DFT results

Within rev-vdW-DF2, the molybdenum gallium carbide Mo2Ga2C (space group #194) is found to have a density of states within about 0.4 eV of the Fermi energy of 0.437 states/eV per atom. The (100) surface of Ag2Cu (space group P4/nmm) (9.9 Å film) was studied in EAM (force field), where its surface energy per unit area equals 1.21 J/m2. The (100) surface of Ca2MgNi2 (space group Immm) (12.4 Å film) was studied in r2SCAN meta-GGA, where its surface energy per unit area equals 0.96 J/m2. Within r2SCAN meta-GGA, the Bi_Pt defect in platinum silicide Pt2Si (space group #139) (site fraction 1/32) is found to have a density of states within about 0.4 eV of the Fermi energy of 0.304 states/eV per atom. Within SOGGA11, the lanthanum titanium manganese boride La2Ti3MnB4 (space group #21) is found to have a density of states within about 0.4 eV of the Fermi energy of 0.878 states/eV per atom. RuCo7Ni4 (space group P3m1) was studied in DFT (PBEsol) (remark: doubtful), where its density of states within about 0.4 eV of the Fermi energy equals 1.117 states/eV per atom and its spin polarization P close to the Fermi level equals -47.11 %. Within MACE-MPA-0 (machine-learned potential), Pt substituting for Ni in Ni2In3 (space group P-3m1) (1 in 12) is found to have an energy of substitution of -0.68 eV. Within r2SCAN meta-GGA, the Cs_i^{0} defect in CsCaN3O6 (space group #146) (simulation box of 44 atoms) is found to have a theoretical largest eigenvalue gap in the neighborhood of the Fermi level of 2.600 eV and a theoretical energy of the lowest unoccupied state relative to the highest occupied state of 0.000 eV. Within PET-OMat-S (machine-learned potential), the (001) surface plane of florenskyite (TiFeP) (6.7 Å thick layer) is found to have a surface energy per unit area of 2.42 J/m2. Within SG4, the Si_Al defect in Ti-Cu-Al compound TiCu6Al (space group #25) (site fraction 1/4) (remark: doubtful: it includes the strain energy of another functional's geometry) is found to have an energy of substitution of 0.48 eV. The Va_Al^{0} defect (next to 10 Al and 2 Cu) in Cu-Al compound CuAl7 (space group #1) (simulation box of 32 atoms) was studied in HSE06 hybrid DFT, where its density of states within about 0.4 eV of the Fermi energy equals 0.301 states/eV per atom. Within DFT (PBEsol), In substituting for Si (4-fold site) in SnSi3CGe3 (space group Amm2) (1 in 12) is found to have a length of lattice vector a of 3.682 Å, a length of lattice vector b of 8.202 Å, a unit cell dimension c of 10.03 Å, an average bond length at the dopant site (2 nearest neighbors) of 2.460 Å and a change in cell volume per atom of 2.925 %. Within MACE-MPA-0+D3(BJ) (machine-learned potential), half-Heusler ZrPdGe is found to have a bulk modulus B0 of 149 GPa. The Pd_Ir defect (site 2 of 5) in Hf-V-Ir compound Hf3VIr12 (space group #123) (site fraction 1/24) was studied in r²SCAN+SOC (remark: doubtful: it includes the strain energy of another functional's geometry), where its energy of substitution equals 0.58 eV. A neutral Ti vacancy (16-fold site) in Ti4V9 (space group R-3m) (52-atom cell) was studied in GAM, where its density of states within about 0.4 eV of the Fermi energy equals 1.607 states/eV per atom. the Ba-Mg-Ag-In compound BaMg2AgIn (space group #42) was studied in DFT (PBEsol), where its length of lattice vector a equals 6.595 Å, its length of lattice vector b equals 6.621 Å, its unit cell dimension c equals 12.56 Å, its density equals 4.949 g/cm³, its average nearest-neighbor distance ⟨dNN⟩ equals 2.982 Å and its mean Ag–neighbor distance (5 nearest neighbors) equals 2.838 Å. The Cs_Ra defect in radium yttrium osmium oxide Ra2YOsO6 (space group #225) (site fraction 1/8) was studied in r2SCAN meta-GGA (remark: not the ground state; doubtful), where its energy of substitution equals 3.33 eV. The (010) surface plane of Ba-Ag compound Ba2Ag (space group #62) (4.8 Å thick layer) was studied in r2SCAN meta-GGA, where its average nearest-neighbor distance ⟨dNN⟩ equals 3.128 Å, its slab thickness between the outermost nuclei equals 3.575 Å and its minimum atomic pair distance r_min equals 2.748 Å. Within AM05, the Sb_S defect (next to 3 In and 1 Mg) in magnesium manganese indium sulfide MgMnIn4S8 (space group #160) (site fraction 1/16) (remark: not the ground state; doubtful: it includes the strain energy of another functional's geometry) is found to have an energy of substitution of 2.66 eV. Within DFT (PBEsol), Mo5Pt4 (space group I4/mmm) is found to have a bulk modulus B0 of 288 GPa. Within vdW-DF-cx, Al substituting for Sc (6-fold site) in Sc7Cl12 (space group R-3) (1 in 14) is found to have an energy of substitution of 3.23 eV. Within r2SCAN meta-GGA, a neutral Zn vacancy in LiZn2GaO4 (space group I-42m) (32-atom cell, from the pure elements) is found to have an E_f of 6.33 eV. Within HSEsol, the Au-In-Sn-Bi compound Au4In4Sn3Bi (space group #6) is found to have a theoretical band gap Eg of 0.00 eV. Within PET-OMat-S (machine-learned potential), the Va_Ti^{0} defect in Ti-Ta-Nb-Co compound Ti2TaNbCo12 (space group #123) (32-atom supercell, elemental reference states) is found to have an E_f of 4.05 eV.